First-principles data

[ωB97M-V/SMD//B3LYP-D4 with no outer waters] [Sc(NH2O)(H2O)5]²⁺ in aqueous solution, distorted pentagonal bipyramidal, singlet, ligand bound by 1 O on N and 1 amine N; ligand, in any protonation state: hydroxylamine: partial charge on Sc from IAO population analysis = 1.41 e, IAO-derived net charge of bound NH2O = -0.36 e, mean net charge per inner-sphere water molecule in the intrinsic atomic orbital basis = 0.19 e, IAO charge on the most positive H = 0.445 e
[rev-vdW-DF2//r2SCAN+rVV10] fluorinated α-Al2O3(0001), with 10.2 F per nm², reaction Al* + F* + H2O(g) → Al(OH)* + HF(g) at a top Al atom (originally bonded to 3 F and 3 O), in a rebuilt form of the surface, 1.37 nm² cell (remark: not checked against measurements; the surface has many rebuilt forms, and lower ones may exist): ligand-uptake reaction energy = -0.18 eV
[r²SCAN] extra strontium atom in sp² amorphous BN, charge state 0, averaged over the lowest-energy site in each cell (remark: this method missed its lab check; the glass is a bond-switching model; charge or spin leaves the guest in some cells): shortest interatomic distance from Sr = 2.60 Å
[HSE06] ordered Hf0.5Zr0.5O2 (Pc), Hf-site Co, polar orthorhombic phase, Hf and Zr in alternate (001) planes, charge -1, spin 2, about C1 symmetry, nucleus: O with 2 Zr at 2.00 to 2.13 Å and 1 Co at 2.01 Å, 2.01 Å from the atom with the most spin: site-projected net spin of p character (PAW sphere) = 0.099 electrons
[rev-vdW-DF2] single Sb adatom on θ-TaN(0001) carrying a complete NH layer on the next N sites (remark: an idealized termination): nearest-neighbour distance to N at the preferred adsorption site = 2.15 Å, adatom height at the lowest-energy site, relative to the outermost atom of the clean surface = 0.77 Å, Bader charge at the lowest-energy site = 0.72 e, Hirshfeld spin moment (absolute value) of the adsorbed atom at its global-minimum adsorption site = 0.00 μB
[HSE06] Nb on Hf's site in a stack of amorphous HfO2 between TiN(001) electrodes, 2.1 Å from the electrode's outer plane at interface 1, at a site bonded to 1 N + 5 O, 8.6×10¹³ per cm² (remark: one site in one model; a hybrid's energy for a metal is a doubtful reference; not checked against measurements): formation energy at the electrode's Fermi level (against bcc Nb and hcp Hf) = 2.48 eV
[r2SCAN+rVV10] Q³ α-cristobalite SiO2(101) surface (4.9 SiOH nm⁻²), loss peak (mostly the Si-O stretch of O bonded to Hf and Si) in the infrared difference spectrum (after less before, reacting groups only, field normal to the surface, 20 cm-1 line width) of the step O-Hf(C5H5)(NMe2)(OH)* + H2O → O-Hf(C5H5)(OH)2* + HNMe2 (earlier: HfCp(NMe2)3 binds at O-H and loses NMe2 as HNMe2, then H2O replaces the grafted group's NMe2 with OH, releasing HNMe2), 1.6 nm² supercell (remark: not checked against measurements; the product may have lower forms): IR int. loss (normalized per cell, height-matched single line) = 250 km/mol
[LAK on r2SCAN geometries] amorphous indium gallium oxide with an atomic In:Ga ratio of 1:2, In atom (bonded to 6 O; to 5 O without the defect; 3.98 Å from the defect) at an O vacancy (charge +2; the missing O was bonded to 1 In and 2 Ga; nearest metals In at 2.1 Å, Ga at 2.2 Å, Ga at 2.4 Å, Ga at 3.0 Å and Ga at 3.7 Å) (remark: such values missed their lab check, which had only other elements; a learned potential made the glass; includes a lasting rearrangement of the glass): QCC C_Q for In-115 = -197 MHz
[r²SCAN] an O vacancy with 2 N in place of 2 O beside it near the interface of amorphous HfO2 on amorphous In2O3, 0.0 Å into the amorphous HfO2 from interface 1 (remark: one site in one model; one charge is only metastable; involves a charge at which two N have bonded as N2 or its anion; the defect moves or rebonds away from this site; includes a wider rearrangement of the stack; an unsure charge correction; its depth differs with its charge; the same calculation in HSE06 missed its lab check): ε(+5/+3) − E_VBM, a-In2O3 = 1.25 eV
[RPBE//rev-vdW-DF2] Rh(C2H4)2(acac) adsorbed on Rh(211) precovered with 5.6 Al per nm², 1.78 nm² cell, acac: acetylacetonate (remark: the same calculation in rev-vdW-DF2 missed its lab check on clean surfaces; it may split as it lands; it binds differently on the clean surface): adsorption energy difference from the bare surface (positive if weaker) = -0.61 eV
[r2SCAN+rVV10//rev-vdW-DF2] reaction HCOOH* → HCO* + OH* on Ru(0001) precovered with 1.3 dmbd per nm², 1.59 nm² cell, dmbd: 2,3-dimethylbutadiene (remark: not checked against measurements; an adsorbed state may be short-lived): reaction energy at infinite separation of the adsorbed species = -0.50 eV
[r²SCAN] Y- and W-codoped o-Hf0.5Zr0.5O2 (Pca2₁), Y at 6.25% and W at 3.12% of the cation sublattice, zero stress, single Zr15Hf14Y2WO64 SQS cell, homogeneous polarization switching with polar and spacer layers interchanged (remark: not checked against measurements): ferroelectric switching barrier = 42.5 meV per formula unit, total energy change on polarization reversal with the dopant configuration frozen = 0.7 meV per formula unit, half the switched polarization along c = 50.7 μC/cm2
[HSE06 on r2SCAN geometries] amorphous oxide with a metal composition of In:Ga:Zn = 1:1:2, Zn atom (bonded to 4 O; 3.70 Å from the defect) at an O vacancy (charge 0; the missing O was bonded to 1 Ga and 3 Zn; nearest metals Ga at 1.4 Å, Zn at 1.7 Å, Zn at 1.7 Å, Zn at 2.3 Å and Zn at 3.3 Å) (remark: such values missed their lab check; a learned potential made the glass; the sign means little, as η is near 1): ⁶⁷Zn C_Q = 11.3 MHz
[HSE06] HfO2 (Pca21), Si on Hf's site next to Ta on Hf's site, charge -2, spin 1/2, about C1 symmetry, nucleus: Hf with 7 O at 2.01 to 2.38 Å, 3.36 Å from the atom with the most spin (remark: hardly checked against measurements for such a metal; the electron may be partly the host's own; the isotropic part lacks core polarization): isotropic component of the ¹⁷⁷Hf hyperfine tensor = 7.50 MHz, dipolar ¹⁷⁷Hf hyperfine coupling constant T (A∥ = a_iso + 2T) = 0.23 MHz
[r2SCAN on r2SCAN+rVV10 geometries] amorphous Ta2O5 with 4.7 OH groups/nm², surface O atom (bonded to 2 Ta, and to Hf of the adsorbate; 1.9 Å below the adsorbate-free surface's top heavy atom) beside the adsorbed product of the step O-H* + O-Hf(NMe2)3* → (O)2Hf(NMe2)2* + HNMe2 (earlier: Hf(NMe2)4 binds at O-H and loses NMe2 as HNMe2), areal coverage of 0.79 per square nanometer (remark: one small patch, and a learned potential made the glass; the surface is metastable, as it has a lower form; the product may have lower forms): ground-state partial charge on O from Bader analysis = -1.27 e, final-state Bader charge of O, including the core-hole charge = -0.78 e
[rev-vdW-DF2 with HSE06 band edges] tetragonal zinc orthostannate (P4_122), Sn-site B, Δμi = 0 for all elements, relative to the elemental phases (remark: not checked against measurements): formation energy (EF = Eg/2) = 1.00 eV, most stable charge state with the Fermi level at midgap = -1 e
[HSE06 (partly with r2SCAN force constants) + T-matrix] MgO (Fm-3m), interstitial Al, charge +1 (remark: not checked against measurements; the defect's scattering is probably a little low; a charged defect's resonance can depend on the cell's size): f_res,min from the phonon scattering phase shifts, sharp or broad resonance = 3.8 THz
[ωB97M-V/SMD//B3LYP-D4] Si–Ge bond cleavage in Si(OH)3-Ge(GeH3)3 (a cluster model of SiGe) by HF in aqueous solution, microsolvated by 3 extra waters, 1 mol/L etchant, associative route (remark: this method missed its lab check): electronic energy of the pre-reaction complex with respect to the separated reactants = -47.9 kJ mol⁻¹, Eel(TS1) − Eel(separated reactants) for Si–F bond formation with 2 H transfers = -15.1 kJ mol⁻¹, first-intermediate (adduct) electronic energy relative to the free reactants = -27.5 kJ mol⁻¹, electronic energy of the second transition state (Si–Ge bond breaking) with respect to the isolated reactants = -19.7 kJ mol⁻¹, INT2 electronic energy relative to infinitely separated reactants (bond broken, new substituent on the central atom) = -41.6 kJ mol⁻¹, electronic energy change from the separated reactants to transition state 3 (hydrogen transfer) = -26.4 kJ mol⁻¹
[harmonic transition-state theory on RPBE//rev-vdW-DF2] HCOOH* → COOH* + H* on Mo(321) precovered with 9.0 CO/nm², 1.11 nm² surface supercell (remark: the surface itself rearranges; the layer has a lower arrangement that the search missed; the layer rearranges into a higher form than its reference, and a lower one may exist; the search may have missed a lower arrangement of the layer): log10(k1/s⁻¹), forward step, T = 200 °C = 9.6, log10(k1/s⁻¹), forward step, T = 300 °C = 10.1, log10(k1/s⁻¹), forward step, T = 400 °C = 10.5
[HSE06] Si on C's site near the interface of nitrided SiO2 on the polar faces of 4H-SiC, 0.4 Å into the 4H-SiC from interface 2, the C face, (000-1), of 4H-SiC against nitrided SiO2, at a site bonded to 1 O + 3 Si, Fermi level at the VBM of 4H-SiC, against Si and graphite (remark: one site in one model; includes a wider rearrangement of the stack; not converged with the cell's size; not checked against measurements): formation energy, charge state +2 = 0.24 eV
[PBEsol on r2SCAN+rVV10 geometries] a free-standing (001) film of 6 cation layers cut from monoclinic (P21/c) Hf0.5Zr0.5O2, Hf and Zr in alternate planes, 2×1 cell, bare, doped with 1 Si for Hf per 53 Å² cell, dopants in the second cation layer at the face with the lower vacuum level before doping (remark: not checked against measurements): Si dopant formation energy with α-cristobalite as the source and m-HfO2 as the sink = 1.233 eV per Si, dopant-induced change in the vacuum energy difference across the slab (surface with higher E_vac before doping minus the opposite surface) = -0.07 eV
[r²SCAN] cubic platinum dialuminide (Fm-3m), CaF2 prototype, uniform dilation under tensile load (remark: not checked against measurements; in r2SCAN an instability sets in before the peak): theoretical isotropic tensile strength σth (first peak in true stress) = 22.3 GPa, mean linear engineering strain at peak stress = 14 %, normalised ideal triaxial strength σ_max/(3B) = 0.052
[HSE06-D3(BJ)//r2SCAN+rVV10] clean rutile TiO2(110) surface, ligand transfer O* + PCl3 → O-PCl2* + Cl*, which hands Cl to a top Ti atom (originally bonded to 5 O), surface unit cell of 1.15 nm² (remark: not checked against measurements; a higher saddle may lie on the way; a lower path may exist; a spin crossing wasn't calculated; its electronic state is in doubt; other bonds change too; sensitive to the slab's thickness; the saddle covers only a later part of the step; the saddle covers only part of the step): Ea,rev = 0.82 eV
[LAK on r2SCAN geometries] amorphous oxide with a metal composition of In:Ga:Zn = 1:3:6, O atom (bonded to 4 Zn at 1.87 to 2.03 Å), sample 5, generated by quenching, no defect introduced (remark: such values missed their lab check; a learned potential made the glass): ¹⁷O quadrupolar coupling constant C_Q = -2.28 MHz